## Sc2SbTe [P63/mmc]
r2SCAN+rVV10 results
elongation of the equilibrium crystal habit: 1.2
flatness of the equilibrium crystal shape: 1
Wulff area fraction of the main facet family: 44 %
surface energy weighted by Wulff facet area fractions: 0.96 J/m^2
formation energy of a 5 nm nanoparticle: -1.094 eV/atom
Wadell sphericity of the Wulff polyhedron: 0.95

## GaTiV2N2 (gallium titanium vanadium nitride) [P63/mmc, no. 194]
r2SCAN results
elongation of the equilibrium crystal habit: 1.43
flatness of the equilibrium crystal shape: 1
Wulff area fraction of the main facet family: 51 %
surface energy weighted by Wulff facet area fractions: 1.91 J/m^2
formation energy of a 5 nm nanoparticle: -1.037 eV/atom
Wadell sphericity of the Wulff polyhedron: 0.91

## intermetallic Ti2V5W5Cd6 [Pmm2, no. 25]
r2SCAN results
elongation of the equilibrium crystal habit: 1.03
flatness of the equilibrium crystal shape: 2.73
Wulff area fraction of the main facet family: 58 %
surface energy weighted by Wulff facet area fractions: 1.22 J/m^2
formation energy of a 5 nm nanoparticle: 0.173 eV/atom
Wadell sphericity of the Wulff polyhedron: 0.76

## rutile stannic oxide [P42/mnm, no. 136]
r2SCAN results
elongation of the equilibrium crystal habit: 1.31
flatness of the equilibrium crystal shape: 1
Wulff area fraction of the main facet family: 34 %
surface energy weighted by Wulff facet area fractions: 1.54 J/m^2
formation energy of a 5 nm nanoparticle: -1.715 eV/atom
Wadell sphericity of the Wulff polyhedron: 0.93

## rubidium bromide (RbBr) [Cmcm, no. 63]
r2SCAN+rVV10 results
elongation of the equilibrium crystal habit: 1.12
flatness of the equilibrium crystal shape: 1.07
Wulff area fraction of the main facet family: 50 %
surface energy weighted by Wulff facet area fractions: 0.22 J/m^2
formation energy of a 5 nm nanoparticle: -1.899 eV/atom
Wadell sphericity of the Wulff polyhedron: 0.92

## NaMn5Ir4As (sodium manganese iridium arsenide) [P4/nmm, no. 129]
r2SCAN results
elongation of the equilibrium crystal habit: 1
flatness of the equilibrium crystal shape: 6.97
Wulff area fraction of the main facet family: 79 %
surface energy weighted by Wulff facet area fractions: 0.61 J/m^2
formation energy of a 5 nm nanoparticle: -0.256 eV/atom
Wadell sphericity of the Wulff polyhedron: 0.53

## Zr6In4C3H2 [P3m1]
r2SCAN results
elongation of the equilibrium crystal habit: 1
flatness of the equilibrium crystal shape: 6.86
Wulff area fraction of the main facet family: 78 %
surface energy weighted by Wulff facet area fractions: 0.46 J/m^2
formation energy of a 5 nm nanoparticle: -0.605 eV/atom
Wadell sphericity of the Wulff polyhedron: 0.53

## ScZr3N (scandium zirconium nitride) [Pm-3m, no. 221]
r2SCAN results
elongation of the equilibrium crystal habit: 1
flatness of the equilibrium crystal shape: 1
Wulff area fraction of the main facet family: 43 %
surface energy weighted by Wulff facet area fractions: 1.69 J/m^2
formation energy of a 5 nm nanoparticle: -0.517 eV/atom
Wadell sphericity of the Wulff polyhedron: 0.95

## Hf4ZrN4 [I4/m]
r2SCAN results
elongation of the equilibrium crystal habit: 1
flatness of the equilibrium crystal shape: 1.01
Wulff area fraction of the main facet family: 66 %
surface energy weighted by Wulff facet area fractions: 1.71 J/m^2
formation energy of a 5 nm nanoparticle: -1.520 eV/atom
Wadell sphericity of the Wulff polyhedron: 0.82

## Ba5Nb5O14 [P2/m]
r2SCAN results
elongation of the equilibrium crystal habit: 1.02
flatness of the equilibrium crystal shape: 1.09
Wulff area fraction of the main facet family: 16 %
surface energy weighted by Wulff facet area fractions: 1.24 J/m^2
formation energy of a 5 nm nanoparticle: -2.828 eV/atom
Wadell sphericity of the Wulff polyhedron: 0.94

## Ni8Zn3GeSi12 [P1]
r2SCAN results
elongation of the equilibrium crystal habit: 1.02
flatness of the equilibrium crystal shape: 1.02
surface energy weighted by Wulff facet area fractions: 1.44 J/m^2
formation energy of a 5 nm nanoparticle: -0.189 eV/atom
Wadell sphericity of the Wulff polyhedron: 0.92

## Sc6GeTe5 [C2/m, no. 12]
r2SCAN+rVV10 results
elongation of the equilibrium crystal habit: 1.02
flatness of the equilibrium crystal shape: 1.01
Wulff area fraction of the main facet family: 60 %
surface energy weighted by Wulff facet area fractions: 0.65 J/m^2
formation energy of a 5 nm nanoparticle: -1.168 eV/atom
Wadell sphericity of the Wulff polyhedron: 0.83

## CoNi3Si4 [P21/m]
r2SCAN results
elongation of the equilibrium crystal habit: 1.1
flatness of the equilibrium crystal shape: 1.09
Wulff area fraction of the main facet family: 20 %
surface energy weighted by Wulff facet area fractions: 1.98 J/m^2
formation energy of a 5 nm nanoparticle: -0.282 eV/atom
Wadell sphericity of the Wulff polyhedron: 0.94

## cubic ZrO2 [Fm-3m]
r2SCAN results
elongation of the equilibrium crystal habit: 1
flatness of the equilibrium crystal shape: 1
surface energy weighted by Wulff facet area fractions: 1.10 J/m^2
formation energy of a 5 nm nanoparticle: -3.584 eV/atom
Wadell sphericity of the Wulff polyhedron: 0.89
experiment: ZrO2 (amorphous): mean surface energy = 0.7 J/m² (surface enthalpy, derived from calorimetric data)

## intermetallic WCo7 [P-6m2, no. 187]
r2SCAN results
elongation of the equilibrium crystal habit: 1
flatness of the equilibrium crystal shape: 1.01
Wulff area fraction of the main facet family: 36 %
surface energy weighted by Wulff facet area fractions: 2.55 J/m^2
formation energy of a 5 nm nanoparticle: 0.384 eV/atom
Wadell sphericity of the Wulff polyhedron: 0.95

## Sc2Zr2GeS8 [C2/m, no. 12]
r2SCAN results
elongation of the equilibrium crystal habit: 1.27
flatness of the equilibrium crystal shape: 4.33
Wulff area fraction of the main facet family: 71 %
surface energy weighted by Wulff facet area fractions: 0.20 J/m^2
formation energy of a 5 nm nanoparticle: -1.609 eV/atom

## BaLa2ZnSe5 (barium lanthanum zinc selenide) [P21/c, no. 14]
r2SCAN+rVV10 results
elongation of the equilibrium crystal habit: 1.01
flatness of the equilibrium crystal shape: 1.05
Wulff area fraction of the main facet family: 17 %
surface energy weighted by Wulff facet area fractions: 0.61 J/m^2
formation energy of a 5 nm nanoparticle: -1.835 eV/atom
Wadell sphericity of the Wulff polyhedron: 0.94

## Cs3Ti8O16 (cesium titanium oxide) [C2/m, no. 12]
r2SCAN results
remark: with most of the surface rearranged
elongation of the equilibrium crystal habit: 1.33
flatness of the equilibrium crystal shape: 2.15
Wulff area fraction of the main facet family: 45 %
surface energy weighted by Wulff facet area fractions: 0.54 J/m^2
formation energy of a 5 nm nanoparticle: -3.016 eV/atom
Wadell sphericity of the Wulff polyhedron: 0.78

## Dy2CF2 [P4/nmm, no. 129]
r2SCAN+rVV10 results
remark: with most of the surface rearranged
elongation of the equilibrium crystal habit: 1
flatness of the equilibrium crystal shape: 1.32
Wulff area fraction of the main facet family: 34 %
surface energy weighted by Wulff facet area fractions: 1.07 J/m^2
formation energy of a 5 nm nanoparticle: -2.502 eV/atom
Wadell sphericity of the Wulff polyhedron: 0.91

## Co2AuGe4 (cobalt gold germanide) [R-3m, no. 166]
r2SCAN results
elongation of the equilibrium crystal habit: 1.1
flatness of the equilibrium crystal shape: 1
Wulff area fraction of the main facet family: 40 %
surface energy weighted by Wulff facet area fractions: 1.12 J/m^2
formation energy of a 5 nm nanoparticle: 0.123 eV/atom
Wadell sphericity of the Wulff polyhedron: 0.95

## lithium pertechnetate (LiTcO4) [F-43m, no. 216]
r2SCAN results
elongation of the equilibrium crystal habit: 1
flatness of the equilibrium crystal shape: 1
Wulff area fraction of the main facet family: 66 %
surface energy weighted by Wulff facet area fractions: 0.14 J/m^2
formation energy of a 5 nm nanoparticle: -1.737 eV/atom
Wadell sphericity of the Wulff polyhedron: 0.90

## CsLuSc2Zr2N6 [P-3m1, no. 164]
r2SCAN results
elongation of the equilibrium crystal habit: 1
Wulff area fraction of the main facet family: 96 %

## CsScO2 (cesium scandium oxide) [P63/mmc, no. 194]
r2SCAN results
elongation of the equilibrium crystal habit: 1
flatness of the equilibrium crystal shape: 1.48
Wulff area fraction of the main facet family: 67 %
surface energy weighted by Wulff facet area fractions: 0.27 J/m^2
formation energy of a 5 nm nanoparticle: -2.763 eV/atom
Wadell sphericity of the Wulff polyhedron: 0.89

## Cs2MgS3 (cesium magnesium sulfide) [Pbcm, no. 57]
r2SCAN+rVV10 results
elongation of the equilibrium crystal habit: 1.86
flatness of the equilibrium crystal shape: 1.1
Wulff area fraction of the main facet family: 31 %
surface energy weighted by Wulff facet area fractions: 0.31 J/m^2
formation energy of a 5 nm nanoparticle: -1.218 eV/atom
Wadell sphericity of the Wulff polyhedron: 0.87

## LiV7O16 (lithium vanadium oxide) [Pm, no. 6]
r2SCAN results
elongation of the equilibrium crystal habit: 1.17
flatness of the equilibrium crystal shape: 1.35
Wulff area fraction of the main facet family: 37 %
surface energy weighted by Wulff facet area fractions: 0.59 J/m^2
formation energy of a 5 nm nanoparticle: -2.495 eV/atom

## diamond-cubic Ge [Fd-3m]
r2SCAN+rVV10 results
elongation of the equilibrium crystal habit: 1
flatness of the equilibrium crystal shape: 1
surface energy weighted by Wulff facet area fractions: 1.29 J/m^2
formation energy of a 5 nm nanoparticle: 0.222 eV/atom
Wadell sphericity of the Wulff polyhedron: 0.98
experiment: surface energy = 1.06 J/m² ({111} implied)

## Cs2PbC14Bi6 [P1]
r2SCAN+rVV10 results
elongation of the equilibrium crystal habit: 1.1
flatness of the equilibrium crystal shape: 5.89
Wulff area fraction of the main facet family: 75 %
surface energy weighted by Wulff facet area fractions: 0.41 J/m^2
formation energy of a 5 nm nanoparticle: 0.090 eV/atom
Wadell sphericity of the Wulff polyhedron: 0.55

## intermetallic MnFe3Ga2 [C2/c, no. 15]
r2SCAN results
elongation of the equilibrium crystal habit: 1.03
flatness of the equilibrium crystal shape: 1.14
Wulff area fraction of the main facet family: 26 %
surface energy weighted by Wulff facet area fractions: 1.69 J/m^2
formation energy of a 5 nm nanoparticle: 0.082 eV/atom
Wadell sphericity of the Wulff polyhedron: 0.94

## La10Os7Ir3Si10 (lanthanum osmium iridium silicide) [Pmm2, no. 25]
r2SCAN results
elongation of the equilibrium crystal habit: 1.01
flatness of the equilibrium crystal shape: 2.98
Wulff area fraction of the main facet family: 59 %
surface energy weighted by Wulff facet area fractions: 0.84 J/m^2
formation energy of a 5 nm nanoparticle: -0.629 eV/atom
Wadell sphericity of the Wulff polyhedron: 0.74

## Bi3AsO6 [P-1]
r2SCAN results
elongation of the equilibrium crystal habit: 1.35
flatness of the equilibrium crystal shape: 1.19
Wulff area fraction of the main facet family: 20 %
surface energy weighted by Wulff facet area fractions: 0.34 J/m^2
formation energy of a 5 nm nanoparticle: -1.237 eV/atom
Wadell sphericity of the Wulff polyhedron: 0.91

## Nb [Im-3m]
r2SCAN results
elongation of the equilibrium crystal habit: 1
flatness of the equilibrium crystal shape: 1
Wulff area fraction of the main facet family: 54 %
surface energy weighted by Wulff facet area fractions: 2.30 J/m^2
formation energy of a 5 nm nanoparticle: 0.322 eV/atom
Wadell sphericity of the Wulff polyhedron: 0.96
experiment: mean surface energy = 2.21 J/m² (at melting point, in vacuum, zero creep)

## Bi5Ga2O12 (bismuth gallium oxide) [C2/m, no. 12]
r2SCAN results
elongation of the equilibrium crystal habit: 1.06
flatness of the equilibrium crystal shape: 1.18
Wulff area fraction of the main facet family: 37 %
surface energy weighted by Wulff facet area fractions: 0.49 J/m^2
formation energy of a 5 nm nanoparticle: -1.304 eV/atom
Wadell sphericity of the Wulff polyhedron: 0.90